Simulation summary

formula, space group, case, theory, remark, result, measured
ordered InOCl0.5Br0.5, #25, -, GW (G₀W₀@HSE06), -, theoretical smallest direct gap 4.820 eV, -
BaPd2S4, #11, under biaxial strain of -1.6% in the (001) plane, evGW0@PBEsol, -, theoretical smallest direct gap 1.609 eV, -
NaAu3ZrTe4, #111, under biaxial strain of -3.6% in the (100) plane, r2SCAN, -, theoretical smallest direct gap 1.069 eV, -
Y3NbO7, #62, -, HSE06, -, theoretical smallest direct gap 4.628 eV; shear modulus (Hill average) 80.17 GPa; Young's modulus (Hill average) 201.6 GPa; Poisson's ratio (Hill average) 0.257; longitudinal speed of sound in a polycrystal 6.738 km/s; transverse speed of sound in a polycrystal 3.852 km/s, Y3NbO7 (Fm-3m): Young's modulus 236 GPa
AgGaP2Se6, #163, under biaxial strain of +1% in the (0001) plane, mBJ, -, theoretical smallest direct gap 1.382 eV, "unstrained AgGaP2Se6 (α, orthorhombic, Pbca): band gap 2.6 eV"
C6H10S2, P21/c, +1.5% biaxial strain in the (001) plane, HISS, -, theoretical smallest direct gap 5.378 eV; hole mass (harmonic mean over directions) 1.572 m_e, -
K4NiPdSe4, #12, -, HSE06, -, theoretical smallest direct gap 2.357 eV, -
CuReO4, #110, -, PBEsol, -, theoretical smallest direct gap 1.564 eV, -
Cd4MgHgSe4Te2, #25, -, LDA, -, theoretical smallest direct gap 0.247 eV, -
C8H5ClN4, #2, at a pressure of 3 GPa, DD-RSH-CAM, -, theoretical smallest direct gap 4.709 eV, -
Rb2CsNbO4, #121, "+4.5% shear, axes [001] and [100]", AM05, -, theoretical smallest direct gap 3.661 eV, -
ordered Ge0.8Sn0.2S0.2Te0.8, #166, -, BEEF-vdW, -, theoretical smallest direct gap 0.291 eV, -
CSe2, #136, at a pressure of 4.5 GPa, B3LYP, -, theoretical smallest direct gap 2.763 eV, -
InCuGa2O4, #187, -, r2SCAN, doubtful: the gap is so narrow that the bands may be crossed or inverted, theoretical smallest direct gap 0.106 eV, -
Si, -, -, MS2, -, theoretical smallest direct gap 3.254 eV, "smallest direct gap 3.4 eV (diamond, approximate)"
C5OsSe5, #15, cell parameters taken from C5FeSe5, HSE06, -, theoretical smallest direct gap 1.859 eV, -
ordered Si0.3Ge0.7, #119, -, HSE06, -, theoretical smallest direct gap 0.954 eV, -
Na2ScBiSe2S2, P2/m, +1.5% biaxial strain in the (001) plane, LAK, -, theoretical smallest direct gap 2.346 eV, -
PbSrPBr, R3m, -, SCAN, -, theoretical smallest direct gap 1.614 eV, -
Al4BNP4, R3m, -, HSE06, -, theoretical smallest direct gap 1.288 eV, -
In2Al4P3Sb3, #156, under biaxial strain of -2% in the (0001) plane, SCAN0, -, theoretical smallest direct gap 1.049 eV, -
SnSe2, #166, cell parameters taken from SnS2, r2SCAN+D3(BJ), -, theoretical smallest direct gap 1.013 eV, "SnSe2 (phase not stated): smallest direct gap 1.97 eV (single crystal, 77 K, allowed direct transitions, n-type, optical absorption)"
C10H22MgN4O16P4, #2, at a pressure of 2 GPa, r2SCAN+D3(BJ), -, theoretical smallest direct gap 4.703 eV, -
LiBiO3, #161, -, GW (G₀W₀@PBEsol), -, theoretical smallest direct gap 1.780 eV, LiBiO3 (Pccn): band gap 1.63 eV